Computed values

According to r2SCAN+rVV10, the reaction Ru(chd)(CO)3 → Ru(chd)(CO)2* + CO (Ru(chd)(CO)3 = tricarbonyl(1,3-cyclohexadiene)ruthenium) on amorphous SiO2 with 4.1 OH per nm² (1.45 nm² cell) (remark: one patch of a glass that a learned potential made; the slab has a lower form) has a Bader charge of the reacting O atom at the transition state of -1.48 e, a Bader charge of the reacting Ru atom at the transition state of 0.82 e and a Bader charge of the reacting C atom at the transition state of 1.16 e.